Compound, Space group, Functional, Bulk elastic modulus [GPa]
erbium nickel aluminum germanide (Er5Ni3Al3Ge4), Pmmn, r2SCAN meta-GGA, 110
Y4SiTe3, Cmmm, r2SCAN+rVV10, 66
terbium osmium silicide (TbOs2Si2), I4/mmm, r2SCAN meta-GGA, 177
Ba5(AsO4)3S, P2_1/m, r2SCAN meta-GGA, 60